Cu (Fm-3m), solute Au on the (100) surface, unreconstructed, with the step along [011], on the vicinal (9 -1 1) surface with terraces 11.4 Å wide, one Au per 7.6 Å of step, with Au as an adatom on the terrace / GGA-PBEsol (remark: converged only to about 0.04 eV) / work function change relative to the clean surface -0.02 eV
Al (Fm-3m), solute Si on the (111) surface, unreconstructed, with the B step (close-packed, with a triangular microfacet), on the vicinal (332) surface with terraces 13.1 Å wide, one Si per 8.5 Å of step, with Si attached to the step as an adatom / GGA-PBEsol (remark: converged only to about 0.04 eV) / work function change relative to the clean surface 0.08 eV
Rh (#225), foreign Al atom on the (111) crystal face, substitutional Al in the topmost Rh layer midway between close-packed steps (type B, triangular microfacet), Al–Al spacing 8.0 Å in the step direction, unreconstructed vicinal (332) with 12.3 Å terraces / GGA-PBEsol (remark: converged only to about 0.04 eV) / work function change relative to the clean surface 0.05 eV